DFT results

glassy InGaZnO4, O atom (neighbours Ga at 1.90 Å (which has 4 O), In at 2.24 Å (5 O), In at 2.25 Å (6 O), In at 2.37 Å (5 O)), quenched, defect-free, sample ID 3, 1 eV broadening applied, energy calibrant: measured ZnO peak by r²SCAN with half a core hole (remark: such values missed their lab check; a learned potential made the glass) -> X-ray absorption onset E_onset at the O K edge (0.25 Mb criterion) 531.77 eV, intensity-weighted mean energy of the O K-edge absorption (528–548 eV) 538.35 eV, X-ray absorption peak energy Ep (O K edge, 1st of 3 peaks) 534.0 eV, O K-edge XAS peak position (peak 2 of 3) 538.5 eV, O K-edge absorption peak energy (3rd of 3 peaks) 545.6 eV